DFT results

compound & symmetry & case & functional & remark & E$_{vac}$ − E$_{F}$ [eV] \\
\hline
CaSc4Pd5 & P4/mmm & (110) surface, 9.4 Å film & DFT-PBEsol & - & 3.5 \\
Al$_{2}$HfSc$_{4}$(0001) & R-3m & film 21.8 angstroms in thickness & MS1 & - & 2.9 \\
RhNbZr$_{2}$(110) & P4/mmm & film 4.7 angstroms in thickness & DFT (r2SCAN) & - & 3.8 \\
GaCoFeTi(110) & F-43m & film 6.1 angstroms in thickness & DFT (r2SCAN) & doubtful & 4.6 \\